Compound, Symmetry, System, Theory, Result
PdSi₇O₁₆, P1, far pair, r2SCAN, net magnetic moment of the simulation cell (spin only) 4 Bohr magnetons; largest local spin magnetic moment μ_spin 0.775 Bohr magnetons
La₃Co₃Sb(0001) slab, P6₃/m, 4.2 Å film, PBEsol, γ_surf 1.0 J m-2
ZrMnIr, C2/m, "Ti substituting for Mn, 1 in 12", SOGGA, electronic DOS in a window of about ±0.4 eV centered on the Fermi energy 0.941 states/eV per atom; spin polarisation in the vicinity of the Fermi level -2.87 %; largest local spin magnetic moment μ_spin 2.237 Bohr magnetons
ordered ZrIn₀.₅Al₀.₅(100) slab, I-4m2, 8.3 Å film, BLYP, calculated E_g 0.0 eV